{"compound": "LiCa₃FeO₆", "space_group": "No. 167", "method": "r²SCAN+U shifted to the HSE06 gap", "long-wavelength limit of the optical refractive index n∞": 2.25, "ion-clamped dielectric constant": 5.06, "refractive index at 589 nm": 2.44, "optical anisotropy Δn in the long-wavelength limit": 0.001, "birefringence value (Δn) at λ = 589 nm": 0.007, "Abbe number Vd": 6.9}
{"compound": "Sc₅Ni₂Au", "space_group": "No. 140", "method": "r²SCAN", "Sc spin moment magnitude (with SOC) [μ_B]": 0.08, "total spin moment M_spin with spin–orbit coupling (SOC) [μB per formula unit]": 0.87}
{"compound": "BaPb₂HgF₈", "space_group": "No. 47", "method": "r²SCAN", "splitting of the top two valence bands [eV]": 0.11}
{"compound": "Rb3CePu2S6", "space_group": "C2/m", "method": "r²SCAN+rVV10", "atomic volume [Å3/atom]": 28.8}
{"compound": "Sn₃GeO₅", "space_group": "No. 4", "method": "r²SCAN", "incompressibility [GPa]": 37}
{"compound": "RaSrInSbO₆", "space_group": "No. 216", "method": "HSE", "calculated direct band gap [eV]": 2.65, "calculated SOC-corrected band gap [eV]": 2.64, "calculated spin-orbit-corrected direct band-gap energy [eV]": 2.64}
{"compound": "Ag3Au7Zn2", "space_group": "P2/m", "method": "r²SCAN", "real permittivity ε′ at 633 nm": -17, "imaginary part of the dielectric constant at a wavelength of 633 nm": 7.9}
{"compound": "Rh₈Sn", "space_group": "No. 139", "method": "r²SCAN", "μ0M [T]": 0.18, "degree of spin polarisation at the Fermi energy [%]": 5}
{"compound": "Gd₂FeCoSi₂", "space_group": "No. 115", "method": "r²SCAN", "Gd magnetic moment [μ_B]": 7.14, "Fe magnetic moment [μ_B]": -1.53, "Co magnetic moment [μ_B]": 0.96}
{"compound": "Ca₂Pt₂InSn₃", "space_group": "No. 8", "method": "r²SCAN", "nearest-neighbour bond length d(Pt–Sn) [Å]": 2.76, "nearest-neighbour bond length d(Pt–In) [Å]": 2.80, "nearest-neighbour bond length d(Ca–Pt) [Å]": 3.03}
{"compound": "TiRuRhPt", "space_group": "No. 47", "method": "r²SCAN", "nearest-neighbour bond length d(Rh–Pt) [Å]": 2.70, "nearest-neighbour bond length d(Ti–Ru) [Å]": 2.70}
{"compound": "ScAuGa2", "space_group": "P4/mmm", "method": "r²SCAN", "ħω_p [eV]": 6.60, "square root of the mean-square Fermi velocity [×10⁵ m/s]": 8.80, "ρ0λ product [×10⁻¹⁶ Ω m²]": 10.2, "lowest plasma frequency ωp [eV]": 6.11, "largest principal plasma frequency [eV]": 6.83, "resistivity scaling figure of merit ρλ for the best axis [×10⁻¹⁶ Ω m²]": 9.58}
{"compound": "N-Nb2O5", "space_group": "C2/m", "method": "r²SCAN", "effective mass of holes in the b direction [m_e]": 3.9}
{"compound": "Mg₂MoO₄(SeO₃)", "space_group": "No. 4", "method": "r²SCAN", "effective mass of electrons along the crystallographic a axis [m_e]": 8.3, "conduction-band effective mass normal to the (001) plane [m_e]": 21, "me*[010] [m_e]": 32}
{"compound": "BaCu₂ZrS₄", "space_group": "No. 23", "method": "r²SCAN", "formation energy from the elements [eV atom⁻¹]": -1.34}
{"compound": "SrAuAl₆", "space_group": "No. 123", "method": "r²SCAN", "real permittivity ε′ at 633 nm": 8.3, "imaginary part of the dielectric constant at a wavelength of 633 nm": 22}